{"formula": "h-BN", "sg": "P63/mmc", "case": "Al on B's site next to B on N's site, at the measured lattice, charge +3, spin 1/2, about Cs symmetry, nucleus: B with 3 N at 1.56 to 1.57 Å and 1 Al at 2.13 Å, part of the defect and with the most spin", "xc": "HSE06", "remark": "in a test radical the isotropic part was over 25% off the all-electron value", "principal ¹¹B hyperfine coupling constant of smallest magnitude [MHz]": 109, "intermediate-magnitude principal value of the ¹¹B hyperfine tensor [MHz]": 109, "largest-magnitude principal value of A(¹¹B) [MHz]": 211, "part of the ¹¹B hyperfine constant a_iso due to core-electron spin polarization [MHz]": -46.5}
{"formula": "GaN", "case": "boron–iron complex (BGa–FeGa), charge +1, spin 3, about C1 symmetry, nucleus: B with 3 N at 1.52 to 1.53 Å, part of the defect, 3.16 Å from the atom with the most spin", "xc": "HSE06", "remark": "a state with opposed spins is lower; not HSE06's ground state; in a test radical the isotropic part was over 25% off the all-electron value", "principal ¹¹B hyperfine coupling constant of smallest magnitude [MHz]": 0.33, "intermediate-magnitude principal value of the ¹¹B hyperfine tensor [MHz]": 0.72, "largest-magnitude principal value of A(¹¹B) [MHz]": 2.35, "part of the ¹¹B hyperfine constant a_iso due to core-electron spin polarization [MHz]": 0.03}